r2SCAN meta-GGA predicts that Zr diffusion along the Σ7 (21-30)[0001] symmetric tilt grain boundary in hcp Ru (remark: this method missed its lab check) has a segregation energy relative to the most stable site in bulk Ru (negative = favourable) of -2.17 eV.